Computed values

compound & case & theory & remark & Bader atomic charge q(Ru) in the electronic ground state [e] & final-state Bader charge of Ru, including the core-hole charge [e] \\
\hline
bare Ru(0001) & surface Ru atom (bonded to 9 Ru, and to O of the adsorbate; 0.1 Å above the adsorbate-free surface's top heavy atom; one of 2 alike) beside the adsorbed product of the step MoO2Cl2 → MoO2Cl* + Cl*, coverage 0.99 per nm² & r2SCAN on r2SCAN+rVV10 geometries & the product may have lower forms & 0.17 & -0.14 \\